| Compound | Symmetry | Case | Theory | Result | experiment |
|---|---|---|---|---|---|
| LuSBr | Pmmn, orthorhombic | - | optB86b-vdW | density 5.75 g/cm³; energy above competing phases -13 meV/atom | density 5.67 g/cm³ (FeOCl type, X-ray density) |
| RaBaSiS₄ | Pnma, orthorhombic | - | r2SCAN+rVV10 | density 4.66 g/cm³; energy above competing phases -9 meV/atom; cohesive energy 4.91 eV/atom | - |
| Rb₃ScAs₂O₆ | P-3m1, trigonal | - | r²SCAN | density 4.30 g/cm³; energy above competing phases 1 meV/atom; cohesive energy 4.56 eV/atom | - |
| In5SbAs4 | Imm2 | - | r²SCAN | density 5.55 g/cm³; energy above competing phases 11 meV/atom; cohesive energy 2.95 eV/atom | - |
| Cu₂PtCl₆ | P2₁/c, monoclinic | - | r2SCAN+rVV10 | density 4.40 g/cm³; cohesive energy 3.19 eV/atom | - |
| P₄S₁₀ | R3, rhombohedral | - | r2SCAN+D4 | density 1.75 g/cm³; energy above competing phases 28 meV/atom | P4S10 (P-1): density 2.08 g/cm³ |
| Mn4Rh | Cmmm | - | r²SCAN | density 7.61 g/cm³; energy above competing phases 13 meV/atom; cohesive energy 3.92 eV/atom; states at Fermi level 0.47 per eV per atom | - |
| Ti2AsSe2 | R-3m | - | r2SCAN+rVV10 | density 5.43 g/cm³; cohesive energy 4.85 eV/atom; states at Fermi level 0.497 per eV per atom | - |
| CuPtO2 | Pmna | - | r²SCAN | density 10.24 g/cm³; cohesive energy 4.49 eV/atom | - |
| Li₂FeTiO₄ | Cm, monoclinic | - | r2SCAN+U | density 4.09 g/cm³; energy above competing phases 39 meV/atom | - |
| La₆NiI₁₀ | P-1, triclinic | - | r2SCAN+rVV10 | density 5.12 g/cm³; energy above competing phases 33 meV/atom; cohesive energy 4.11 eV/atom | - |
| CaZrTeO₆ | Pna2₁, orthorhombic | - | r²SCAN | density 5.13 g/cm³; energy above competing phases -6 meV/atom; cohesive energy 5.57 eV/atom | - |
| Y2PI | P63/mmc | no spin | r²SCAN | density 5.24 g/cm³; cohesive energy 4.76 eV/atom; states at Fermi level 0.23 per eV per atom | - |
| RbPb₂Lu₄Te₃ | R-3m, rhombohedral | - | r²SCAN | density 8.29 g/cm³; energy above competing phases 48 meV/atom; cohesive energy 4.13 eV/atom; states at Fermi level 0.29 per eV per atom | - |
| SrEuTi2O6 | Cmmm | - | r²SCAN | density 6.03 g/cm³; energy above competing phases 4 meV/atom; cohesive energy 6.49 eV/atom; states at Fermi level 0.31 per eV per atom | - |
| CuCoF₆ | C2/c, monoclinic | - | r2SCAN+U | density 4.45 g/cm³; energy above competing phases 13 meV/atom | - |
| NaGd2CF3 | R3m | - | GGA-PBE | density 6.09 g/cm³; energy above competing phases 50 meV/atom; cohesive energy 5.23 eV/atom | - |
| VP₂O₇ | P2₁/m, monoclinic | - | GGA-PBE | density 3.51 g/cm³; energy above competing phases 182 meV/atom; cohesive energy 5.44 eV/atom | - |
| Rb₂PbF₆ | P-3m1, trigonal | - | r²SCAN | density 5.20 g/cm³; energy above competing phases -56 meV/atom; cohesive energy 3.70 eV/atom | - |
| Li₂GeAs₂ | C2/c, monoclinic | - | r²SCAN | density 3.75 g/cm³; cohesive energy 2.99 eV/atom | - |
| Tl₂AgCuF₆ | Fm-3m, cubic | - | r²SCAN | density 7.58 g/cm³; cohesive energy 3.41 eV/atom | - |
| LiOH | P4/nmm, tetragonal | - | r2SCAN+rVV10 | density 1.56 g/cm³; energy above competing phases 7 meV/atom; cohesive energy 3.93 eV/atom | density 1.46 g/cm³ (293 K), cohesive energy 1111.1 kJ/mol (298 K) |
| BaCrSe₃ | P2₁, monoclinic | - | r²SCAN | density 5.04 g/cm³; energy above competing phases 25 meV/atom; cohesive energy 3.99 eV/atom | - |
| Mg2CdAsAt3 | Pmm2 | - | r2SCAN+rVV10 | density 5.49 g/cm³ | - |
| WOCl₄ | I4, tetragonal | - | r²SCAN | density 3.75 g/cm³; energy above competing phases -32 meV/atom; cohesive energy 4.06 eV/atom | density 3.971 g/cm³ (tetragonal, X-ray density) |
| Lu3MgH4 | P4/mmm | - | r²SCAN | density 7.98 g/cm³; energy above competing phases 14 meV/atom; cohesive energy 3.57 eV/atom; states at Fermi level 0.30 per eV per atom | - |
| NbSe₂ | P-3m1, trigonal | - | r2SCAN+D4 | density 6.14 g/cm³; energy above competing phases 52 meV/atom; states at Fermi level 0.59 per eV per atom | NbSe2 (P63/mmc): density 6.3 g/cm³ |
| LiTaOF₄ | P4/n, tetragonal | - | r2SCAN+rVV10 | density 5.26 g/cm³; energy above competing phases 7 meV/atom; cohesive energy 5.74 eV/atom | - |
| CuHg2GaTe4 | I-42m | - | r2SCAN+rVV10 | density 7.08 g/cm³; energy above competing phases 13 meV/atom; cohesive energy 2.56 eV/atom | - |
| Cu₃BS₃ | Cmc2₁, orthorhombic | - | GGA-PBE | density 4.71 g/cm³; energy above competing phases 117 meV/atom; cohesive energy 3.86 eV/atom | - |
| ordered CoAs₀.₂₅P₀.₇₅ | Pm, monoclinic | - | r²SCAN | density 7.10 g/cm³; energy above competing phases 43 meV/atom; cohesive energy 4.40 eV/atom; states at Fermi level 0.30 per eV per atom | - |
| UIrO₆ | R-3, rhombohedral | - | r2SCAN+U | density 7.61 g/cm³; energy above competing phases 106 meV/atom; states at Fermi level 0.14 per eV per atom | - |